Computed values

r2SCAN predicts that monoclinic Hf0.5Zr0.5O2, space group P21/c, with Ce substituted on 12.5% of the cation sublattice (stress-free, Hf14Zr14Ce4O64 SQS supercell, one configuration) has a mean static dielectric constant at fixed strain of 20.7, a lowest principal static dielectric constant at constant strain of 17.8, an intermediate principal clamped static permittivity ε^S of 21.2 and a maximum principal value of the clamped static dielectric tensor (constant strain) of 23.3.

r2SCAN gives Ce-doped tetragonal ZrO2 (P42/nmc) with 3.12% of the cation sites substituted (stress-free, Zr31CeO64 SQS supercell, one configuration) (remark: the same calculation in r2SCAN+rVV10 missed its lab check) a mean static dielectric constant at fixed strain of 56.3, a lowest principal static dielectric constant at constant strain of 18.6, an intermediate principal clamped static permittivity ε^S of 74.5 and a maximum principal value of the clamped static dielectric tensor (constant strain) of 75.9.

LDA gives ZrO2 (Pca2₁) doped with Si at 6.25% of the cation sublattice ((111) film, biaxial strain ε = 0%, one quasi-random cation arrangement in a Zr30Si2O64 cell) (remark: not checked against measurements) a mean static dielectric constant at fixed strain of 26.1, a static dielectric constant perpendicular to the film plane at constant strain of 27.0, a ⟨ε_∞⟩ of 5.36, a clamped static relative permittivity along a (long axis) of 19.6, an ε_b at fixed strain (static) of 28.1 and a static dielectric tensor component ε_33 at fixed strain, with 3 along the polar axis c of 30.6.

PBEsol predicts that ZrO2:(Ga,F) in the polar Pca2₁ phase, 12.5% cation-site Ga and 6.25% anion-site F (stress-free, Zr28Ga4O60F4 SQS supercell, one configuration) has a mean static dielectric constant at fixed strain of 30.3, a clamped static relative permittivity along a (long axis) of 21.9, an ε_b at fixed strain (static) of 27.7 and a static dielectric tensor component ε_33 at fixed strain, with 3 along the polar axis c of 41.3.

r²SCAN+rVV10 with PBEsol's Born charges and ε∞ gives anatase TiO2:Hf (5 Hf_Ti per 8 f.u.) (one SQS realization, zero-stress geometry, s.g. P2, axes in the parent anatase setting with a ≤ b, fixed-cell monodomain response at 0 K) (remark: this method missed its lab check) an average static dielectric constant of 20.8, a static relative permittivity along the a axis of 22.9, a b-axis static dielectric constant of 22.9 and a static relative permittivity along the c axis of 16.7.

LDA gives polar orthorhombic (Pca21) Hf0.5Zr0.5O2 with Y on 6.25% of the cation sites, compensating vacancies on 1.56% of the O sites and uncompensated vacancies on 1.56% of the O sites (stress-free, one quasi-random Hf15Zr15Y2O62 cell) (remark: not checked against measurements) a mean static dielectric constant at fixed strain of 23.3, a ⟨ε_∞⟩ of 5.56, a clamped static relative permittivity along a (long axis) of 20.1, an ε_b at fixed strain (static) of 24.6 and a static dielectric tensor component ε_33 at fixed strain, with 3 along the polar axis c of 25.0.

LDA predicts that tetragonal (P42/nmc) Hf0.5Zr0.5O2 with Al on 6.25% of the cation sites and Ta on 6.25% of the cation sites (clamped to the polar phase's (001) plane at +2% biaxial strain, in its own lowest orientation, one quasi-random Hf14Zr14Al2Ta2O64 cell) (remark: the same calculation in r2SCAN+rVV10 missed its lab check; the tetragonal cell is distorted, and is tetragonal only on average) has a mean static dielectric constant at fixed strain of 27.5, a static permittivity normal to the film at fixed strain, with its fourfold axis in the film's plane of 30.8, a lowest principal static dielectric constant at constant strain of 18.0, an intermediate principal clamped static permittivity ε^S of 28.9 and a maximum principal value of the clamped static dielectric tensor (constant strain) of 35.6.

r²SCAN+rVV10 gives tetragonal ZrO2 in P42/nmc with non-compensating O vacancies at 1.56% of the O sites (coherent with the polar phase's (001) plane at +2% biaxial strain, in its own energetically preferred orientation, Zr32O63 simulation cell) (remark: this method missed its lab check; the tetragonal cell is distorted, and is tetragonal only on average) a mean static dielectric constant at fixed strain of 18.6, a static permittivity normal to the film at fixed strain, with its fourfold axis in the film's plane of 20.4, a lowest principal static dielectric constant at constant strain of 14.6, an intermediate principal clamped static permittivity ε^S of 20.1 and a maximum principal value of the clamped static dielectric tensor (constant strain) of 21.0.

r²SCAN+rVV10 gives Y-doped m-ZrO2 (P21/c), 6.25 cat% Y, with 1.56% compensating O vacancies (stress-free, Zr30Y2O63 SQS supercell, one configuration) a mean static dielectric constant at fixed strain of 19.3, a ⟨ε_∞⟩ of 4.78, a lowest principal static dielectric constant at constant strain of 16.3, an intermediate principal clamped static permittivity ε^S of 20.0 and a maximum principal value of the clamped static dielectric tensor (constant strain) of 21.6.

r2SCAN predicts that Ce-doped o-HfO2 (Pca2₁) at 6.25% of the cation sites, with the dopants layered in successive adjacent cation planes perpendicular to b (σ = 0, Hf30Ce2O64 supercell) has a mean static dielectric constant at fixed strain of 22.9, a clamped static relative permittivity along a (long axis) of 20.2, an ε_b at fixed strain (static) of 24.8 and a static dielectric tensor component ε_33 at fixed strain, with 3 along the polar axis c of 23.8.

r2SCAN predicts that Y/P co-doped tetragonal Hf0.5Zr0.5O2 (P42/nmc) with 9.38% Y and 9.38% P on the cation sites (stress-free, Hf13Zr13Y3P3O64 SQS supercell, one configuration) (remark: the same calculation in r2SCAN+rVV10 missed its lab check; the tetragonal cell is distorted, and is tetragonal only on average) has a mean static dielectric constant at fixed strain of 34.2, a lowest principal static dielectric constant at constant strain of 24.2, an intermediate principal clamped static permittivity ε^S of 30.9 and a maximum principal value of the clamped static dielectric tensor (constant strain) of 47.6.

r²SCAN+rVV10 gives ZrO2:(Ta,N) in the polar Pca2₁ phase, 12.5% cation-site Ta and 6.25% anion-site N (stress-free, Zr28Ta4O60N4 SQS supercell, one configuration) a mean static dielectric constant at fixed strain of 26.4, a clamped static relative permittivity along a (long axis) of 22.2, an ε_b at fixed strain (static) of 27.5 and a static dielectric tensor component ε_33 at fixed strain, with 3 along the polar axis c of 29.3.

LDA predicts that monoclinic (P21/c) HfO2 with Y on 12.5% of the cation sites and F on 6.25% of the anion sites (stress-free, one quasi-random Hf28Y4O60F4 cell) has a mean static dielectric constant at fixed strain of 16.6, a lowest principal static dielectric constant at constant strain of 14.1, an intermediate principal clamped static permittivity ε^S of 17.3 and a maximum principal value of the clamped static dielectric tensor (constant strain) of 18.3.

LDA predicts that rocksalt MgO ((001) film clamped to the lattice of TiN, space group I4/mmm, pseudocubic axes a ≤ b, single domain at 0 K and fixed strain) (remark: not checked against measurements; functionals give different space groups; r2SCAN+rVV10 misses the rise in permittivity seen in real (Be,Mg)O films) has an average static dielectric constant of 9.53, an out-of-plane static κ of 9.17, a static relative permittivity along the a axis of 9.71, a b-axis static dielectric constant of 9.71 and a static relative permittivity along the c axis of 9.17.

r2SCAN gives Lu/Ta co-doped tetragonal ZrO2 (P42/nmc) with 6.25% Lu and 6.25% Ta on the cation sites (stress-free, Zr28Lu2Ta2O64 SQS supercell, one configuration) (remark: the same calculation in r2SCAN+rVV10 missed its lab check) a mean static dielectric constant at fixed strain of 57.0, a lowest principal static dielectric constant at constant strain of 19.7, an intermediate principal clamped static permittivity ε^S of 68.8 and a maximum principal value of the clamped static dielectric tensor (constant strain) of 82.6.

PBEsol gives tetragonal-phase ZrO2 with space group P42/nmc (-1% biaxial strain relative to the polar phase's (111) plane, lowest-energy orientation for this phase) (remark: the same calculation in r2SCAN+rVV10 missed its lab check) a mean static dielectric constant at fixed strain of 52.5, a strain-clamped static relative permittivity normal to the film, c axis at about 55° to the normal of 65.9, a lowest principal static dielectric constant at constant strain of 19.5, an intermediate principal clamped static permittivity ε^S of 50.7 and a maximum principal value of the clamped static dielectric tensor (constant strain) of 87.3.

LDA predicts that tetragonal (P42/nmc) ZrO2 with Y on 6.25% of the cation sites and Ta on 6.25% of the cation sites (stress-free, one quasi-random Zr28Y2Ta2O64 cell) (remark: the same calculation in r2SCAN+rVV10 missed its lab check) has a mean static dielectric constant at fixed strain of 44.5, a lowest principal static dielectric constant at constant strain of 25.4, an intermediate principal clamped static permittivity ε^S of 47.8 and a maximum principal value of the clamped static dielectric tensor (constant strain) of 60.4.

r2SCAN predicts that polar o-HfO2 with 3.12% of the cations replaced by Ba and 1.56% of the O sites left vacant as compensation ((001) film, biaxial strain ε = -3%, one quasi-random cation arrangement in a Hf31BaO63 cell) (remark: not checked against measurements) has a mean static dielectric constant at fixed strain of 19.8, a static dielectric constant perpendicular to the film plane at constant strain of 21.9, a ⟨ε_∞⟩ of 4.72, a clamped static relative permittivity along a (long axis) of 17.7, an ε_b at fixed strain (static) of 19.9 and a static dielectric tensor component ε_33 at fixed strain, with 3 along the polar axis c of 21.9.

LDA predicts that MgO in the rock-salt structure with Be occupying 1 of the 16 Mg sites in the cell ((111) film at +1% biaxial strain, space group Cm, pseudocubic axes a ≤ b ≤ c, single domain at 0 K and fixed strain) (remark: the same calculation in r2SCAN+rVV10 missed its lab check; r2SCAN+rVV10 misses the rise in permittivity seen in real (Be,Mg)O films) has an average static dielectric constant of 10.2, an out-of-plane static κ of 10.0, a static relative permittivity along the a axis of 10.1, a b-axis static dielectric constant of 10.2 and a static relative permittivity along the c axis of 10.2.

LDA predicts that the tetragonal (P42/nmc) phase of Hf0.5Zr0.5O2 doped with Dy on 12.5% of cation sites, with 3.12% of the O sites vacant for charge compensation (stress-free, Hf14Zr14Dy4O62 SQS supercell, one configuration) (remark: the same calculation in r2SCAN+rVV10 missed its lab check; the tetragonal cell is distorted, and is tetragonal only on average; nearer to cubic than to tetragonal) has a mean static dielectric constant at fixed strain of 28.1, a lowest principal static dielectric constant at constant strain of 25.4, an intermediate principal clamped static permittivity ε^S of 28.7 and a maximum principal value of the clamped static dielectric tensor (constant strain) of 30.1.

r²SCAN+rVV10 predicts that Ca-doped m-HfO2 (P21/c), 6.25 cat% Ca, with 3.12% compensating O vacancies (epitaxially strained to the (001) plane of the polar phase at +2% biaxial strain, in its own lowest-energy orientation, single Hf30Ca2O62 SQS) (remark: not checked against measurements) has a mean static dielectric constant at fixed strain of 16.9, an out-of-plane static dielectric constant at constant strain, long and twofold axes lying in the film plane of 18.8, a ⟨ε_∞⟩ of 4.44, a lowest principal static dielectric constant at constant strain of 14.7, an intermediate principal clamped static permittivity ε^S of 17.2 and a maximum principal value of the clamped static dielectric tensor (constant strain) of 18.9.

r²SCAN+rVV10 gives the tetragonal (P42/nmc) phase of Hf0.5Zr0.5O2 doped with Ga on 6.25% of cation sites, with 1.56% of the O sites vacant for charge compensation (epitaxially strained to the (001) plane of the polar phase at -3% biaxial strain, in its own lowest-energy orientation, single Hf15Zr15Ga2O63 SQS) (remark: this method missed its lab check) a mean static dielectric constant at fixed strain of 42.5, a static ε_r normal to the film (constant strain, C_4 axis along the film normal) of 17.7, a lowest principal static dielectric constant at constant strain of 17.7, an intermediate principal clamped static permittivity ε^S of 44.8 and a maximum principal value of the clamped static dielectric tensor (constant strain) of 64.9.

r2SCAN gives ZrO2:Gd,Ta (12.5 and 12.5 cat%, respectively) in the monoclinic P21/c phase (stress-free, Zr24Gd4Ta4O64 SQS supercell, one configuration) a mean static dielectric constant at fixed strain of 21.2, a lowest principal static dielectric constant at constant strain of 16.9, an intermediate principal clamped static permittivity ε^S of 22.3 and a maximum principal value of the clamped static dielectric tensor (constant strain) of 24.4.

r²SCAN+rVV10 with PBEsol's Born charges and ε∞ gives rutile-phase TiO2 containing 2 Y in place of Ti and 1 vacant O site per 12 formula units (configuration: lowest energy found, geometry: stress-free, space group: P1, axes: ideal rutile with a ≤ b, single domain, 0 K, fixed strain) (remark: this method missed its lab check; the rutile cell can't hold a distortion that may lower it; functionals disagree on whether it's polar; the soft mode is very sensitive to the pseudopotentials; the cell is polar, so this may be a frozen ferroelectric's response; undoped rutile TiO2 comes out much too soft) an average static dielectric constant of 45.7, a static relative permittivity along the a axis of 41.5, a b-axis static dielectric constant of 45.5 and a static relative permittivity along the c axis of 50.2.